bromine-doped cubic-phase ZnS (F-43m) (Br on 3.12% of S sites, 8.0×10²⁰ Br atoms per cm³), periodic array of neutral dopants, at the undoped r2SCAN lattice, no spin-orbit coupling by LAK on r2SCAN geometries (remark: the same calculation in HSE06 missed its lab check; the sampled k-points may miss some valleys) => increase in the absorption threshold energy on adding the same number of electrons to the undoped host in jellium 1.039 eV, Drude effective mass of the pure host with as many conduction electrons on a homogeneous positive background 0.462 m₀, bare free-carrier plasmon energy of the impurity-free host with the same number of added electrons in jellium 1.54 eV
bulk InSb (F-43m) in which 3.12% of the antimony sites are occupied by selenium (impurity density 4.5×10²⁰ cm⁻³), periodic array of neutral dopants, at the undoped r2SCAN+rVV10 lattice, no spin-orbit coupling by HSE06 on r2SCAN geometries (remark: this method missed its lab check) => band-filling shift of the absorption edge for as many electrons in the rigid bands of the dopant-free host 1.046 eV, optical mass for the same number of electrons added to the frozen bands of the undoped host 0.177 m₀, unscreened plasma frequency ħω_p (rigid-band model of the undoped host, same electron density) 1.87 eV
crystalline GaSb (F-43m) containing 6.25 Ge_Ga impurities per hundred Ga sites (1.1×10²¹ cm⁻³), periodic array of neutral dopants, at the undoped r2SCAN+rVV10 lattice, no spin-orbit coupling by r2SCAN meta-GGA (remark: the same calculation in HSE06 missed its lab check) => band-filling shift of the absorption edge for as many electrons in the rigid bands of the dopant-free host 0.712 eV, optical mass for the same number of electrons added to the frozen bands of the undoped host 0.204 m₀, unscreened plasma frequency ħω_p (rigid-band model of the undoped host, same electron density) 2.72 eV
As-doped ZnO (P63mc, 1.39% of Zn sites substituted, 5.9×10²⁰ cm⁻³), periodic array of neutral dopants, at the undoped r2SCAN lattice, site symmetry m, no spin-orbit coupling by r2SCAN meta-GGA (remark: the same calculation in HSE06 missed its lab check; another form is close in energy, and other methods may prefer it) => band-filling shift of the absorption edge for as many electrons in the rigid bands of the dopant-free host 0.956 eV, optical mass for the same number of electrons added to the frozen bands of the undoped host 0.395 m₀, unscreened plasma frequency ħω_p (rigid-band model of the undoped host, same electron density) 1.43 eV
bulk ZnSe (F-43m) in which 3.12% of the selenium sites are occupied by phosphorus (impurity density 6.9×10²⁰ cm⁻³), periodic array of neutral dopants, at the undoped r2SCAN lattice, no spin-orbit coupling by TASK on r2SCAN geometries (remark: the same calculation in HSE06 missed its lab check) => Burstein–Moss shift of the undoped host at the same hole concentration in the rigid-band approximation 0.273 eV, m_opt (pristine host, rigid-band model, equal hole density) 0.694 m₀, ħω_p (unscreened, undoped host in the RBA, equal hole density) 1.17 eV
crystalline ZnSe (F-43m) containing 6.25 I_Se impurities per hundred Se sites (1.4×10²¹ cm⁻³), periodic array of neutral dopants, at the undoped r2SCAN lattice, no spin-orbit coupling by LAK on r2SCAN geometries (remark: the same calculation in HSE06 missed its lab check) => band-filling shift of the absorption edge for as many electrons in the rigid bands of the dopant-free host 1.385 eV, optical mass for the same number of electrons added to the frozen bands of the undoped host 0.412 m₀, unscreened plasma frequency ħω_p (rigid-band model of the undoped host, same electron density) 2.14 eV
Te-site-doped 2H-MoTe₂ (P63/mmc) with an atomic ratio As/(Te + As) of 1.56% (4.1×10²⁰ cm⁻³), bulk layered crystal, periodic array of neutral dopants, at the undoped r2SCAN+rVV10 lattice, no spin-orbit coupling by TASK on r2SCAN+rVV10 geometries (remark: the same calculation in HSE06 missed its lab check; the sampled k-points may miss some valleys) => optical band gap widening (undoped host, same hole concentration, jellium background) 0.087 eV, optical effective mass for the same hole doping modelled by a uniform neutralising background instead of dopants 1.11 m₀, ħω_p (unscreened, undoped host with jellium background, equal hole density) 0.711 eV
crystalline ZnSe (F-43m) containing 6.25 P_Se impurities per hundred Se sites (1.4×10²¹ cm⁻³), periodic array of neutral dopants, at the undoped r2SCAN lattice, no spin-orbit coupling by TASK on r2SCAN geometries (remark: the same calculation in HSE06 missed its lab check) => increase in the optical absorption threshold energy 0.323 eV
bulk GaSb (F-43m) in which 1.56% of the antimony sites are occupied by sulfur (impurity density 2.7×10²⁰ cm⁻³), periodic array of neutral dopants, at the undoped r2SCAN+rVV10 lattice, no spin-orbit coupling by r2SCAN meta-GGA (remark: the same calculation in HSE06 missed its lab check) => band-filling shift of the absorption edge for as many electrons in the rigid bands of the dopant-free host 0.456 eV, optical mass for the same number of electrons added to the frozen bands of the undoped host 0.153 m₀, unscreened plasma frequency ħω_p (rigid-band model of the undoped host, same electron density) 1.58 eV
Ga-site-doped InGaZnO₄ (R3m, Si/(Si + Ga) = 4 at.%, N_Si = 4.9×10²⁰ cm⁻³), crystal with Ga and Zn in separate layers, periodic array of neutral dopants, at the undoped r2SCAN lattice, no spin-orbit coupling by TASK on r2SCAN geometries (remark: the same calculation in HSE06 missed its lab check) => band-filling shift of the absorption edge for as many electrons in the rigid bands of the dopant-free host 0.721 eV, optical mass for the same number of electrons added to the frozen bands of the undoped host 0.369 m₀, unscreened plasma frequency ħω_p (rigid-band model of the undoped host, same electron density) 1.35 eV
GaAlAs₂ (P-4m2) containing 1.4×10²¹ C atoms/cm³ in place of 6.25% of the As atoms, ordered alloy, periodic array of neutral dopants, at the undoped r2SCAN lattice, no spin-orbit coupling by r2SCAN meta-GGA (remark: the same calculation in HSE06 missed its lab check) => Burstein–Moss shift of the undoped host at the same hole concentration in the rigid-band approximation 0.392 eV, m_opt (pristine host, rigid-band model, equal hole density) 0.510 m₀, ħω_p (unscreened, undoped host in the RBA, equal hole density) 1.92 eV
crystalline GaSb (F-43m) containing 6.25 Si_Sb impurities per hundred Sb sites (1.1×10²¹ cm⁻³), periodic array of neutral dopants, at the undoped r2SCAN+rVV10 lattice, no spin-orbit coupling by LAK on r2SCAN geometries (remark: the same calculation in HSE06 missed its lab check) => Burstein–Moss shift of the undoped host at the same hole concentration in the rigid-band approximation 0.706 eV, m_opt (pristine host, rigid-band model, equal hole density) 0.354 m₀, ħω_p (unscreened, undoped host in the RBA, equal hole density) 2.07 eV